Crystal; System; Functional; Remark; sum of the two in-plane components of the infrared intensity per cell [km/mol]
SiO2(101) (α-cristobalite, 4.9 single silanols/nm²); band of the umbrella of CH3 bonded to C (2 modes per cell) at the reacting site after the step O-SiMe3* + AlMe2(OiPr) → O-AlMe(OiPr)* + SiMe4 (earlier: SiMe3(NMe2) binds at O-H and loses NMe2 as HNMe2), A_cell = 1.6 nm²; PBEsol; "not checked against measurements; the product may have lower forms; rough, from few k-points"; 38